[transition-state theory on rev-vdW-DF2//r2SCAN+rVV10 (no better than guessing on published processes)] Si0.5Ge0.5(100)-(2×1), with one Cl on each dimer atom versus amorphous SiO2 with 4.1 OH per nm², initial uptake of BCl3 with no inhibitor, precursor at 10 Pa (remark: this method missed its lab check on sticking probabilities; first steps on ideal surfaces, not a film's selectivity; one patch of a glass that a learned potential made; the limits are for a further step that takes 1 s or no time; the slab has a lower form; this approach missed its lab check on selectivity): lower limit of log10 of the uptake-rate selectivity for Cl-terminated SiGe over SiO2 at 400 °C = -22.9, lower limit of log10 of the uptake-rate selectivity for Cl-terminated SiGe over SiO2 at 500 °C = -21.6, lower limit of log10 of the uptake-rate selectivity for Cl-terminated SiGe over SiO2 at 600 °C = -20.6, upper bound of the log10 uptake rate on chlorine-terminated SiGe relative to SiO2 at 400 °C = -14.3, upper bound of the log10 uptake rate on chlorine-terminated SiGe relative to SiO2 at 500 °C = -12.4, upper bound of the log10 uptake rate on chlorine-terminated SiGe relative to SiO2 at 600 °C = -10.9